{"compound": "rutile VO2 (0 0 1) surface", "system": "5.6 Å thick layer", "method": "revPBE", "density of states within about 0.2 eV of the Fermi level [states/eV per atom]": 0.465, "spin polarisation near the Fermi level [%]": 99.88, "largest spin moment on one atom [μB]": 1.136}
{"compound": "InGaSe2", "space_group": "P4/mmm", "system": "Si substituting for Ga, 12.5% Si", "method": "rev-vdW-DF2", "density of states within about 0.4 eV of the Fermi level [states/eV per atom]": 0.366}
{"compound": "theta-TaN", "space_group": "P-6m2, #187", "method": "PBE", "lattice constant a [Å]": 2.950, "lattice constant c [Å]": 2.898, "density [g/cm³]": 14.82, "mean distance to the nearest neighbour [Å]": 2.236, "shortest distance between two atoms [Å]": 2.236, "measured": "a = 2.936, c = 2.885 Å (B_h); TaN (phase not stated): density 14.4 g/cm³"}
{"compound": "HfTaNbC3", "space_group": "I4mm", "method": "PBEsol", "remark": "doubtful: it includes the strain energy of another functional's geometry", "formation energy [eV per atom]": -0.78}
{"compound": "hexagonal antiperovskite Ba3NBi (10-10) surface", "system": "13.5 Å thick layer", "method": "AM05", "electron affinity [eV]": 1.70}
{"compound": "Zr2CSi", "space_group": "Pmc21", "method": "r2SCAN", "formation energy [eV per atom]": -0.52}
{"compound": "tetragonal BaTiO3", "space_group": "P4mm", "system": "neutral Ba vacancy, under -2.4% of biaxial strain in the (001) plane, 30-atom cell", "method": "PBE", "remark": "doubtful", "net spin moment of the cell [μB]": 0.221, "largest spin moment on one atom [μB]": 0.138}
{"compound": "Y2AlSnGe2", "system": "slab model of the (100) surface, thickness ≈ 10 Å, indices referred to the ordered cell, La substituted for the outermost Y", "method": "PBE", "remark": "doubtful", "density of states within about 0.2 eV of the Fermi level [states/eV per atom]": 0.508}
{"compound": "InPb", "space_group": "I-4m2, #119", "method": "rev-vdW-DF2", "calculated band gap [eV]": 0.00, "measured": "InPb (phase not stated): band gap 0 eV (a metal, no gap)"}
{"compound": "W4Mo3 (1 1 0) surface", "space_group": "I4/mmm, #139", "system": "6.7 Å thick layer", "method": "r2SCAN", "mean distance to the nearest neighbour [Å]": 2.671, "distance between the film's outermost nuclei [Å]": 4.367, "shortest distance between two atoms [Å]": 2.655}
{"compound": "Al2S3", "space_group": "R-3c, #167", "system": "neutral Vac_S, supercell size: 30 atoms, chemical potential limit: Al-rich", "method": "PBEsol", "formation energy [eV]": 2.00}
{"compound": "C54-TiSi2 (0 1 0) surface", "system": "10.3 Å thick layer", "method": "PBEsol", "remark": "doubtful: it includes the strain energy of another functional's geometry", "surface energy [J/m²]": 2.16}
{"compound": "SrLa2P2Cl2", "space_group": "Cc, #9", "system": "neutral Vac_La (site 2 of 2), calculated in a cell of 28 atoms", "method": "WC", "remark": "doubtful", "net spin moment of the cell [μB]": 0.443, "largest spin moment on one atom [μB]": 0.041}
{"compound": "HfZrC2 (1 1 0) surface", "space_group": "P4/mmm, #123", "system": "4.6 Å thick layer", "method": "r2SCAN", "remark": "doubtful", "density of states within about 0.2 eV of the Fermi level [states/eV per atom]": 0.061}
{"compound": "MgBeO2 (11-20) surface", "space_group": "P3m1, #156", "system": "4.5 Å thick layer", "method": "PBEsol", "mean distance to the nearest neighbour [Å]": 1.661, "distance between the film's outermost nuclei [Å]": 3.209, "shortest distance between two atoms [Å]": 1.530}
{"compound": "GaAlP2 (11-20) surface", "space_group": "R3m, #160", "system": "7.7 Å thick layer", "method": "HSE06@PBE", "electron affinity [eV]": 4.02}
{"compound": "AlBAs2", "space_group": "R3m", "system": "Zn substituting for B, 1 in 7", "method": "PBE", "substitution energy [eV]": -1.22}
{"compound": "AuZr2 (0 0 1) surface", "space_group": "I4/mmm, #139", "system": "22.8 Å thick layer", "method": "LDA (VWN)", "remark": "doubtful: it includes the strain energy of another functional's geometry", "surface energy [J/m²]": 2.47}
{"compound": "GeSi2N4", "space_group": "Pm, #6", "system": "O_N (site 6 of 8), 1 out of 16", "method": "PBEsol", "lattice constant a [Å]": 7.792, "lattice constant b [Å]": 3.000, "lattice constant c [Å]": 7.820, "mean distance from the doped site to its 3 nearest neighbours [Å]": 1.855, "change in volume per atom [%]": 1.289}
{"compound": "Ga5AlP3As3", "space_group": "Pm, #6", "system": "Si_As (site 2 of 3), 1 out of 6", "method": "WC", "calculated widest gap near the Fermi level [eV]": 0.871, "calculated gap between filled and empty levels [eV]": 0.000}
{"compound": "Ga2AlP2As", "space_group": "P3m1, #156", "method": "PBE+D3(BJ)", "calculated smallest direct gap [eV]": 1.337}
{"compound": "Co3IrGa12", "space_group": "Amm2, #38", "method": "PBEsol", "volume [Å³ per atom]": 15.8}
{"compound": "In4Sb3P", "space_group": "P-43m, #215", "method": "PBEsol", "formation energy [eV per atom]": -0.07}
{"compound": "IrCoCu2Al4", "space_group": "Cmm2", "system": "neutral Al vacancy (site 3 of 3), 32-atom cell, from the pure elements", "method": "r2SCAN", "remark": "doubtful: it includes the strain energy of another functional's geometry", "formation energy [eV]": 2.93}